DFT-r2SCAN gives a neutral vacancy on the N sublattice in Cs₂B₃ON₃ [#150] (N-rich) a formation energy of 6.98 eV.

DFT-r2SCAN gives a (100)-oriented surface of calcium magnesium platinum fluoride (Ca₇Mg₁₆PtF₄₈) [#8] (remark: may be polar) a surface energy of 0.71 J/m2.

DFT-r2SCAN predicts that the (010) surface of CaAg5Al7 [Imm2] has a surface energy of 1.02 J/m2.

r2SCAN+rVV10 predicts that LiRh₈CuIn₁₀ intermetallic [#83] has a bulk modulus of 130 GPa.

r2SCAN+rVV10 gives trirutile Al₂TeO₆ a mean electron effective mass of 0.48 m_e.

DFT-r2SCAN gives Zr2SbO2 [I4/mmm] a formation energy of -2.50 eV/atom.

DFT-r2SCAN gives Pt₃Cd₈ intermetallic [#139] (no spin) a formation energy of -0.25 eV/atom.

HSE06 without dispersion (on r2SCAN+U+rVV10's structures) predicts that Fe₉Si₁₃O₂₉(OH)₉N [#1] (scheme: MBD-FI, parts: layers) has an exfoliation energy in HSE06 without a dispersion term of -0.2 meV/Å².

DFT-r2SCAN gives Ti₃Au₂C₂Sb [#160] a bulk modulus of 136 GPa.

DFT-r2SCAN predicts that Ti2C [Fd-3m] has a bulk modulus of 148 GPa.

DFT-HSE06 gives La₂ONBr [#119] a computed least direct gap of 3.12 eV, a computed band gap with spin-orbit coupling of 2.38 eV, a density of 5.52 g/cm³ and an energy above competing phases of 12 meV/atom.

r2SCAN+rVV10 predicts that Li₂ZnGeSe₂S₂ [#5] has a formation energy of -0.96 eV/atom.

DD-r2SCANH with spin-orbit coupling predicts that copper gallium hafnium sulfide (CuGaHfS₃) [#63] has a computed band gap of 1.39 eV.

DFT-r2SCAN gives Sc₂ZrNi₂CuSn₃ [#44] a volume of 19.4 Å³/atom.

DFT-HSE06 gives thallium uranium chloride (Tl₂UCl₅) [#62] a computed least direct gap of 2.53 eV and a computed band gap with spin-orbit coupling of 2.20 eV.

DFT-r2SCAN predicts that Rb₃Pd₉Ge₄Si₂ [#8] has a shear modulus of 36 GPa and a Young's modulus of 95 GPa.

DFT-r2SCAN gives a (010)-oriented surface of gadolinium ruthenium oxide (GdRuO₄) [#15] an adsorption energy of H on an anion of -1.15 eV.

DFT-r2SCAN predicts that Y₂ZrRu₂Ag₂ intermetallic [#139] has a density of 8.34 g/cm³, an energy above competing phases of 37 meV/atom, a cohesive energy of 5.03 eV/atom and a states at Fermi level of 0.30 per eV per atom.

DFT-r2SCAN gives PtHgCd [P-62m] a computed band gap of 0.00 eV.

r2SCAN+rVV10 predicts that ordered NaSe₀.₅S₀.₅(101̄1) [#164] has a surface energy of 0.46 J/m2.

DFT-HSE06 predicts that vanadium manganese tin antimonide (VMnSn₂Sb₂) [#22] has a computed band gap of 0.00 eV.

DFT-r2SCAN predicts that LiNbO2 [P63/mmc] has a mean surface energy of the equilibrium shape of 1.60 J/m², a share of the equilibrium shape on its main form of face of 40 %, a flatness of the equilibrium shape of 1.5, an elongation of the equilibrium shape of 1, a sphericity of the equilibrium shape of 0.87 and a formation energy of a 5 nm particle of -2.476 eV per atom.

DFT-r2SCAN gives a (100)-oriented surface of TiTaAl₂ intermetallic [#59] a surface energy of 1.87 J/m2.

DFT-r2SCAN predicts that a (110)-oriented surface of yttrium nickel rhodium antimonide (Y₃Ni₂RhSb₃) [#44] (no spin) has a surface energy of 1.29 J/m2.

a hydrogen-like model (on r2SCAN+rVV10's band mass) gives Zn incorporated on the Al sublattice in Al₂Te₂Se [#36] (remark: a hydrogen-like estimate) a Zn's acceptor level above the valence-band top of 0.11 eV and a defect's deepest level, from the nearer band edge of 0.11 eV.

DFT-r2SCAN gives Ba₂Sr₂Hf₃Nb₄O₁₅(001) [#123] a surface energy of 1.10 J/m2.

r2SCAN+rVV10 predicts that ordered In₀.₃Al₀.₇Sb [#21] has a formation energy of -0.22 eV/atom.

DFT-HSE06 gives CsRbAgNbS₄ [#15] a computed band gap of 3.16 eV.

DFT-r2SCAN predicts that Ti9O17 [Cmcm] (remark: the magnetic order is undecided) has a net magnetic moment of 0.00 μB/atom.

the study of a defect (r2SCAN+rVV10, against HSE06's band edges, with one trapped carrier's self-interaction removed) gives Ag on Cd's site in CdAlSiP3 [P21] a defect's formation energy in mid-gap, under the growth that favours it of 0.24 eV.

an optimally tuned hybrid (PBE-based) gives RbNaTa2O6 [P4/mmm] a tuned share of exact exchange at short range of 23.5 % and a spread of the Wannier function that it's tuned on of 1.60 Å².

RPBE gives Ga₉Ge₂SiBiAs₅(100) [#5] an adsorption energy of H by RPBE of -0.21 eV, an adsorption energy of OH by RPBE of 0.06 eV and an adsorption energy of H less that of OH by RPBE of -0.27 eV.